Simulation summary

We ran GGA-PBEsol on a random distribution of interstitial carbon in WSi2 (I4/mmm) (12.2 defects per 100 lattice sites) (remark: the interstitials may not be on their most stable site; a cell changed shape, which a film might not allow) and found that its typical C–C NN distance is 3.07 Å, its typical nearest-neighbor distance from C to W is 2.07 Å, its typical nearest-neighbor distance from C to Si is 1.86 Å, its typical W–W NN distance is 3.14 Å, its typical nearest-neighbor distance from W to Si is 2.52 Å and its typical Si–Si NN distance is 2.55 Å.
When a random distribution of interstitial carbon in RhAl (Pm-3m) (11.8 defects per 100 lattice sites) is calculated with GGA-PBEsol (remark: a cell changed shape, which a film might not allow; not fully relaxed), the typical C–C NN distance is 3.02 Å, the typical nearest-neighbor distance from C to Al is 1.95 Å, the typical nearest-neighbor distance from C to Rh is 2.05 Å, the typical Al–Al NN distance is 2.84 Å, the typical nearest-neighbor distance from Al to Rh is 2.51 Å and the typical Rh–Rh NN distance is 2.86 Å.
We ran GGA-PBEsol on randomly placed interstitial C atoms in CoSi2 (Fm-3m) (12.1 per 100 lattice sites, begun on the site that a DFT search chose) (remark: the interstitials may not be on their most stable site; the lattice partly rebuilt itself on relaxing; some light atoms bonded to each other; not fully relaxed) and found that its typical C–C NN distance is 3.02 Å, its typical nearest-neighbor distance from C to Co is 1.92 Å, its typical nearest-neighbor distance from C to Si is 1.82 Å, its typical Co–Co NN distance is 3.67 Å, its typical nearest-neighbor distance from Co to Si is 2.23 Å and its typical Si–Si NN distance is 2.54 Å.
We ran GGA-PBEsol on amorphous Ta54Si36C10 (a-Ta54Si36C10) (melt-and-quench method) (remark: a learned potential made the glass) and found that its typical spacing between each carbon atom and the closest other carbon atom is 3.16 Å, its typical nearest-neighbour distance from C to Si is 3.05 Å, its typical nearest-neighbour distance from C to Ta is 2.12 Å, its typical spacing between each silicon atom and the closest other silicon atom is 2.47 Å, its typical nearest-neighbour distance from Si to Ta is 2.55 Å and its typical spacing between each tantalum atom and the closest other tantalum atom is 2.85 Å.
When randomly distributed C_N substitutional defects in TiN (Fm-3m) (24% of N sites, equivalent to 12.0 per 100 total lattice sites) is calculated with GGA-PBEsol, the typical C–C NN distance is 2.99 Å, the typical nearest-neighbor distance from C to N is 2.98 Å, the typical nearest-neighbor distance from C to Ti is 2.10 Å, the typical N–N NN distance is 2.97 Å, the typical nearest-neighbor distance from N to Ti is 2.11 Å and the typical Ti–Ti NN distance is 2.97 Å.
We ran GGA-PBEsol on randomly distributed C_N substitutional defects in HfN (Fm-3m) (6% of N sites, equivalent to 2.9 per 100 total lattice sites) and found that its typical C–C NN distance is 4.78 Å, its typical nearest-neighbor distance from C to N is 3.18 Å, its typical nearest-neighbor distance from C to Hf is 2.23 Å, its typical N–N NN distance is 3.16 Å, its typical nearest-neighbor distance from N to Hf is 2.24 Å and its typical Hf–Hf NN distance is 3.16 Å.